First-principles data

r²SCAN predicts that W (Im-3m) (under [221] uniaxial tensile stress) has a length of the most stretched W–W bond at 12.5% tensile strain of 3.077 Å, a length of the most stretched W–W bond at 15% tensile strain of 3.144 Å, a length of the most stretched W–W bond at 17.5% tensile strain of 3.212 Å, a length of the most stretched W–W bond at 20% tensile strain of 3.278 Å, a length of the most stretched W–W bond at 22.5% tensile strain of 3.346 Å and a length of the most stretched W–W bond at 25% tensile strain of 3.414 Å.